Simulation summary

formula; space group; method; result; observed
rhombohedral Bi2CoMnO6 (bismuth cobalt manganese oxide); R3; r2SCAN+U; "density 8.66 g/cm³; energy above competing phases 28 meV/atom"; -
orthorhombic potassium vanadium trioxide; Pbcm; r²SCAN; "density 2.93 g/cm³; cohesive energy 5.35 eV/atom"; density 2.848 g/cm³ (orthorhombic, calculated from measured cell, X-ray density)
Cs3Sb2Br9; P-3m1; r2SCAN+rVV10; "density 4.40 g/cm³; energy above competing phases -34 meV/atom; cohesive energy 2.87 eV/atom"; -
ScPt2Ga; Cmcm; r²SCAN; "density 12.66 g/cm³; energy above competing phases 13 meV/atom; cohesive energy 5.66 eV/atom; states at Fermi level 0.47 per eV per atom"; -
Mn2Fe2Zn; P4/nmm; r²SCAN; "density 7.32 g/cm³; cohesive energy 3.46 eV/atom; states at Fermi level 0.62 per eV per atom"; -
tetragonal CsMn2AsPo; I4mm; r²SCAN; "density 5.71 g/cm³; energy above competing phases 1 meV/atom; cohesive energy 3.13 eV/atom"; -
orthorhombic PbSnS3 (lead tin sulfide); Pnma; r²SCAN; "density 5.75 g/cm³; cohesive energy 3.56 eV/atom"; density 6.01 g/cm³ (orthorhombic, calculated from X-ray cell)
triclinic BiVI5Br; P1; r2SCAN+rVV10; "density 5.33 g/cm³; energy above competing phases 31 meV/atom; cohesive energy 2.68 eV/atom"; -
orthorhombic potassium trichlorocadmate; Pnma; r²SCAN; "density 3.30 g/cm³; energy above competing phases -16 meV/atom; cohesive energy 2.92 eV/atom"; density 3.33 g/cm³ (E24)
MnSbO4; I41md; r2SCAN+rVV10; "density 6.10 g/cm³; energy above competing phases -21 meV/atom"; -
Na2CoFe2O5; P21; r²SCAN; "density 3.81 g/cm³; energy above competing phases 43 meV/atom; cohesive energy 4.67 eV/atom"; -
trigonal PbCoIO6; P312; r2SCAN+rVV10; "density 6.83 g/cm³; energy above competing phases -35 meV/atom; cohesive energy 3.89 eV/atom"; -